First-principles data

When Nb₅Ru in P4/mmm, No. 123 is calculated with SevenNet-l3i5 (machine-learned potential) (remark: without LO-TO splitting), the highest zone-center phonon frequency is 206 cm-1.

When BeMgP₄SiSn in I-4, No. 82 is calculated with PET-MAD-S 1.6 (machine-learned potential) (remark: without LO-TO splitting), the highest zone-center phonon frequency is 505 cm-1.

We ran DFT-PBEsol on In2GeBi2 in C2/m and found that its mean distance from the Ge site to its 9 nearest neighbours is 3.230 Å.

We ran DFT-HSE06 on LiMgPtAs in F-43m and found that its formation energy is -0.7 eV/atom.

We ran DFT-PBEsol on C₆HfTa₅ in P-3m1, No. 164 and found that its bulk modulus is 328 GPa.

We ran DFT-r2SCAN on Al2NP in Pmc21 (-4.5% uniaxial strain along [010], other dimensions held) and found that its mean distance to the nearest neighbour is 1.998 Å, its shortest distance from N to its first shell of neighbours is 1.887 Å and its longest distance from N to its first shell of neighbours is 1.948 Å.

When AgO₂Y in P6₃/mmc, No. 194 (at 12 GPa) is calculated with DFT-PBEsol (remark: doubtful: two programs disagree under PBEsol), the birefringence (extraordinary less ordinary index) is -0.123.

We ran r2SCAN+rVV10+SOC on Ca₂Ir₃La₂RuSn₄ in Fmm2, No. 42 and found that its formation energy is -0.6 eV/atom.